First-principles data

MgNiP (P-6m2); LDA; E_f -0.61 eV per atom
Ge₄Sn (C2/m, No. 12); GFN1-xTB (tight binding); volume per atom 25.7 A^3/atom
rock-salt HfN (Fm-3m), +1.6% uniaxial strain along [111], other dimensions held; r2SCAN+SOC; ρλ figure of merit for basal-plane transport 6.864 10⁻¹⁶ Ω m²; ρλ figure of merit for c-axis transport 6.858 10⁻¹⁶ Ω m²; strain-induced change in total energy 3.930 meV/atom; σ (uniaxial, tension positive) 6.794 GPa
AlSc₂In (Pmmm, No. 47), at the lattice parameters of MgSc₂In; MACE-MPA-0 (machine-learned potential) (remark: without LO-TO splitting); top zone-centre optical mode 220 1/cm
graphite (C) (P6₃/mmc, No. 194), relaxed from P63/mmc; LDA; relative energy (diamond lattice taken as zero) 7.11 meV/atom
Fr₂TlGaCl₆ (Fm-3m, No. 225); PBEsol; electron effective mass 0.36 mₑ
BeCu₂Cl₄ (I-42m, No. 121), at p = 8 GPa; r2SCAN; volume per atom 16.9 A^3/atom
Zn₃Se₂Te (Imm2, No. 44); r2SCAN (remark: without LO-TO splitting); top zone-centre optical mode 216 1/cm
Pb₂Zn₂SSe₃ (R3m, No. 160); r2SCAN; electron effective mass 0.74 mₑ
Cd₂HfO₄ (C2/m, No. 12), (001) plane strained biaxially by +2.25%; MS-PBEl; volume per atom 14.8 A^3/atom
KLiSnS₂ (C2/m, No. 12); optB88-vdW; wavenumber of the lowest-lying optical phonon at the Brillouin zone centre (negative if imaginary) 37.53 1/cm
ZrMoS₂Te₂ (P-6m2, No. 187); LDA (remark: doubtful: it includes the strain energy of another functional's geometry); E_f -0.87 eV per atom
BaCaSbF (P4/nmm, No. 129); PBEsol; elastic stiffness c33 42.99 GPa; elastic stiffness c44 17.77 GPa; isotropic Poisson ratio (VRH) 0.295; isotropic aggregate V_P 3.521 km s⁻¹; transverse sound velocity v_t of the polycrystalline aggregate 1.897 km s⁻¹; elastic Debye temperature θ_D 206.4 K
W₃Ti (Fm-3m, No. 225); r2SCAN+SOC; volume per atom 15.8 A^3/atom
CaCdAsH (P6₃mc, No. 186), at the lattice parameters of CaCdPH; r2SCAN; average nearest-neighbor distance 2.190 Å; average of the 3 shortest interatomic distances from the As site 2.605 Å
Hg₂SiSe₄ (I-4, No. 82); PBEsol; elastic Debye temperature θ_D 183.3 K